Calculated properties

Task: estimate the DLPNO-CCSD(T)/CBS//B3LYP-D4 plus ωB97M-V/SMD solvation with no outer waters and a literature proton hydration energy result for the ionization of [WO(OH)2(H2O)3]²⁺ in water to H⁺ and the conjugate base [WO2(OH)(H2O)3]⁺ (remark: the same calculation in ωB97M-V/SMD missed its lab check; the method's mean absolute error on like measurements is 4.4 log units).
Answer: acid dissociation constant (pKa) at 25 °C -15.7

Q: What does r2SCAN-D4/SMD//B3LYP-D4 with no outer waters and a literature proton hydration energy give for the aqueous equilibrium [NiCl3(H2O)3]⁻ ⇌ [NiCl3(OH)(H2O)]²⁻ + H2O + H⁺ (remark: the same calculation in ωB97M-V/SMD missed its lab check; the method's mean absolute error on like measurements is 4.0 log units; a species may have a lower form)?
A: The acid dissociation constant (pKa) at 25 °C is 16.7.

Q: What does ωB97M-V/SMD//B3LYP-D4 with no outer waters and a literature proton hydration energy give for the ionization of [Cd(C6H5N3)(H2O)5]²⁺ in water to H⁺ and the conjugate base [Cd(C6H4N3)(H2O)5]⁺ (ligand, in any protonation state: benzotriazole) (remark: this method missed its lab check; the method's mean absolute error on like measurements is 4.1 log units)?
A: The acid dissociation constant (pKa) at 25 °C is 3.6 and the ΔG° of reaction at 25 °C is 20.7 kJ/mol.

Q: What does ωB97M-V/SMD//B3LYP-D4 with 12 explicit outer waters give for the aqueous-phase conversion of [TeOF2(OH)3]⁻ to [TeO2F2(OH)2]²⁻ with release of H⁺ (remark: this method missed its lab check; the method's mean absolute error on like measurements is 1.6 log units)?
A: The acid dissociation constant (pKa) at 25 °C is 5.1 and the ΔG° of reaction at 25 °C is 29.1 kJ/mol.

Task: estimate the ωB97M-V/SMD//B3LYP-D4 with 12 explicit outer waters result for the ionization of [Pd(C3H4N2)(H2O)3]²⁺ in water to H⁺ and the conjugate base [Pd(C3H4N2)(OH)(H2O)2]⁺ (ligand, in any protonation state: pyrazole) (remark: this method missed its lab check; the method's mean absolute error on like measurements is 1.6 log units).
Answer: acid dissociation constant (pKa) at 25 °C 2.6 and ΔG° of reaction at 25 °C 15.1 kJ/mol

Q: What does ωB97M-V/C-PCM//B3LYP-D4 with no outer waters and a literature proton hydration energy give for [Ru(C3H4N2)(H2O)5]3+ = [Ru(C3H4N2)(OH)(H2O)4]2+ + H+ (aqueous) (ligand, in any protonation state: imidazole) (remark: the same calculation in ωB97M-V/SMD missed its lab check)?
A: The acid dissociation constant (pKa) at 25 °C is -12.5.

Q: What does ωB97M-V/SMD//B3LYP-D4 with 12 explicit outer waters plus a DLPNO-CCSD(T) correction found without them give for the acid dissociation [TiO(C3H2O4)(H2O)3] ⇌ [Ti(C3H2O4)(OH)3(H2O)]⁻ + H⁺ in water (ligand, in any protonation state: malonate) (remark: the same calculation in ωB97M-V/SMD missed its lab check; the method's mean absolute error on like measurements is 1.9 log units)?
A: The acid dissociation constant (pKa) at 25 °C is 10.3.

Q: What does PBE0-D3(BJ)/SMD//B3LYP-D4 with no outer waters and a literature proton hydration energy give for the aqueous-phase conversion of [SbCl(OH)5]⁻ to [SbOCl(OH)4]²⁻ with release of H⁺ (remark: the same calculation in ωB97M-V/SMD missed its lab check; the method's mean absolute error on like measurements is 4.1 log units)?
A: The acid dissociation constant (pKa) at 25 °C is 22.0.

Task: estimate the ωB97M-V/SMD//B3LYP-D4 with no outer waters and a literature proton hydration energy result for the aqueous equilibrium C4H5O5⁻ ⇌ C4H4O5²⁻ + H⁺ (ligand, in any protonation state: L-malate) (remark: this method missed its lab check; the method's mean absolute error on like measurements is 3.0 log units).
Answer: acid dissociation constant (pKa) at 25 °C 9.0 and ΔG° of reaction at 25 °C 51.3 kJ/mol

Task: estimate the LC-ωPBE-D3(BJ)/SMD//B3LYP-D4 with no outer waters and a literature proton hydration energy result for [Cr(C3H4N2)(H2O)5]3+ = [Cr(C3H4N2)(OH)(H2O)4]2+ + H+ (aqueous) (ligand, in any protonation state: pyrazole) (remark: the same calculation in ωB97M-V/SMD missed its lab check; the method's mean absolute error on like measurements is 4.1 log units).
Answer: acid dissociation constant (pKa) at 25 °C -2.6

Task: estimate the r2SCAN-D4/SMD//B3LYP-D4 with no outer waters and a literature proton hydration energy result for the aqueous-phase conversion of [CrO2(O2)(OH)]⁻ to [CrO3(O2)]²⁻ with release of H⁺ (ligand, in any protonation state: peroxide) (remark: the same calculation in ωB97M-V/SMD missed its lab check; the method's mean absolute error on like measurements is 4.0 log units).
Answer: acid dissociation constant (pKa) at 25 °C 14.5

Q: What does DLPNO-CCSD(T)/CBS//B3LYP-D4 plus ωB97M-V/SMD solvation with no outer waters and a literature proton hydration energy give for the aqueous-phase reaction GeCl3(OH) + H2O → GeCl3(OH)2⁻ + H⁺ (remark: the same calculation in ωB97M-V/SMD missed its lab check; the method's mean absolute error on like measurements is 4.4 log units)?
A: The acid dissociation constant (pKa) at 25 °C is 2.1.